{"formula": "Ca2CoZnN", "sg": "P4/mmm", "xc": "DFT-r2SCAN", "unscreened plasma energy of free electrons [eV]": 3.57, "lowest plasmon [eV]": 8.29, "plasmonic quality −ε1/ε2 at 633 nm": 0.33, "sunlight absorbed by an opaque piece [%]": 45, "daylight through a 10 nm film [%]": 43, "width of hyperbolic range [eV]": 0.00}
{"formula": "hexagonal La3Mg3Pt2Cu intermetallic", "sg": "P-62m", "xc": "DFT-r2SCAN", "unscreened plasma energy of free electrons [eV]": 3.44, "least unscreened plasma energy over polarisations [eV]": 2.90, "lowest plasmon [eV]": 11.72, "plasmonic quality −ε1/ε2 at 633 nm": 0.52, "sunlight absorbed by an opaque piece [%]": 37, "daylight through a 10 nm film [%]": 32}
{"formula": "Pd5AuIn4", "sg": "P4/mmm", "xc": "DFT-r2SCAN", "unscreened plasma energy of free electrons [eV]": 6.81, "least unscreened plasma energy over polarisations [eV]": 5.81, "lowest plasmon [eV]": 11.18, "plasmonic quality −ε1/ε2 at 633 nm": 0.94, "sunlight absorbed by an opaque piece [%]": 31, "daylight through a 10 nm film [%]": 43}
{"formula": "monoclinic magnesium palladium silicide Mg2PdSi2", "sg": "C2/m", "xc": "DFT-r2SCAN", "unscreened plasma energy of free electrons [eV]": 4.58, "least unscreened plasma energy over polarisations [eV]": 3.68, "lowest plasmon [eV]": 16.06, "sunlight absorbed by an opaque piece [%]": 45, "daylight through a 10 nm film [%]": 26, "width of hyperbolic range [eV]": 0.00}
{"formula": "monoclinic Ca4PtBi intermetallic", "sg": "C2/c", "xc": "DFT-r2SCAN", "unscreened plasma energy of free electrons [eV]": 2.32, "least unscreened plasma energy over polarisations [eV]": 1.93, "lowest plasmon [eV]": 10.54, "sunlight absorbed by an opaque piece [%]": 54, "daylight through a 10 nm film [%]": 46, "width of hyperbolic range [eV]": 0.00}
{"formula": "tetragonal AsLa2O2PRh2", "sg": "P4mm", "xc": "DFT-r2SCAN", "unscreened plasma energy of free electrons [eV]": 3.19, "least unscreened plasma energy over polarisations [eV]": 0.25, "lowest plasmon [eV]": 14.54, "sunlight absorbed by an opaque piece [%]": 62, "daylight through a 10 nm film [%]": 38, "width of hyperbolic range [eV]": 0.44}
{"formula": "orthorhombic LaYNiPt intermetallic", "sg": "Amm2", "xc": "DFT-r2SCAN", "unscreened plasma energy of free electrons [eV]": 4.35, "least unscreened plasma energy over polarisations [eV]": 3.52, "lowest plasmon [eV]": 11.77, "plasmonic quality −ε1/ε2 at 633 nm": 0.05, "sunlight absorbed by an opaque piece [%]": 43, "daylight through a 10 nm film [%]": 27}
{"formula": "tetragonal Rh4In3Sn intermetallic", "sg": "I4/mmm", "xc": "DFT-r2SCAN", "unscreened plasma energy of free electrons [eV]": 5.59, "least unscreened plasma energy over polarisations [eV]": 4.76, "lowest plasmon [eV]": 15.98, "sunlight absorbed by an opaque piece [%]": 45, "daylight through a 10 nm film [%]": 30, "width of hyperbolic range [eV]": 0.00}